HSE06-D3(BJ)//r²SCAN+rVV10 gives the reaction O-H* + HfCp(OMe)3 → O-Hf(OMe)3* + CpH (HfCp(OMe)3 = (cyclopentadienyl)trimethoxohafnium) at a full inhibitor layer of aniline (bound by aniline + OH* → C6H6N* + H2O; 4.2 per nm²), less one molecule per cell, on amorphous HfO2 with 6.7 OH per nm² (1.19 nm² cell) (remark: not checked against measurements; a higher saddle may lie on the way; one patch of a glass that a learned potential made; the top may be a constrained point on the way into the layer) a transition-state energy relative to the separated reactants of -0.09 eV, a transition-state energy relative to the adsorbed state of 0.98 eV and an E_TS(inhibited) − E_TS(uninhibited), each at its best site of 1.52 eV.

rev-vdW-DF2//r²SCAN+rVV10 predicts that H2 adsorbed on amorphous WO3 with 4.1 OH per nm² (a model of tungsten's native oxide), carrying the product of O-H* + Ru(C6H6)(chd) → O-Ru(C6H6)(chd·H)* (simulation cell cross-section 1.46 nm²) (remark: not checked against measurements; one patch of a glass that a learned potential made) has an energy change on adsorption of the intact molecule (negative if bound) of -0.09 eV.

transition-state theory on rev-vdW-DF2//r²SCAN+rVV10 predicts that MoCl5 adsorbed on a full inhibitor layer of phenylphosphonic acid (bound by PhPO3H2 → PC6H6O3* + ½ H2; 2.0 per nm²), less one molecule per cell, on bare Mo(110) surface (supercell area 1.54 nm², p_gas = 10 Pa) (remark: not checked against measurements; its electronic state is in doubt; with estimated vibrations) has a common logarithm of the fraction of sites occupied by the intact molecule at equilibrium at 400 °C, disregarding reactions of 0.0.

transition-state theory on r²SCAN+rVV10 gives tricarbonyl(trimethylenemethane)ruthenium adsorbed on a full inhibitor layer of 3-hexyne (bound by hexyne + H* → C6H11*; 2.8 per nm²), less one molecule per cell, on Co native oxide surface model: wurtzite CoO(0001), 5.7 OH/nm², all bridging (supercell area 1.40 nm², p_gas = 10 Pa) (remark: not checked against measurements; with estimated vibrations) a common logarithm of the fraction of sites occupied by the intact molecule at equilibrium at 250 °C, disregarding reactions of -7.7.